DFT results

Task: estimate the HSE06 result for a Tc substitutional on Hf in baddeleyite-type hafnium oxide (charge +2, spin 1/2, about C1 symmetry, nucleus: Hf with 7 O at 2.04 to 2.25 Å, 3.42 Å from the atom with the most spin).
Answer: site spin magnetisation (Voronoi-cell integration) 0.005 electrons, p-projected spin magnetization within the atom's PAW sphere 0.001 electrons and d-orbital spin population in the atom's PAW sphere 0.003 electrons

Task: estimate the DD-PBE0 on HSE06 geometries result for a sulfur-on-carbon substitution paired with a gallium-on-silicon substitution (S_C–Ga_Si) in 4H-CSi (4H polytype, charge 0, spin 1/2, on the hexagonal site of C and the hexagonal site of Si, about C1 symmetry, nucleus: C with 4 Si at 1.84 to 1.89 Å, 1.84 Å from the atom with the most spin) (remark: may not be the lowest state of this charge; the cell is far too small for this state; sensitive to the k-mesh).
Answer: site spin magnetisation (Voronoi-cell integration) 0.015 electrons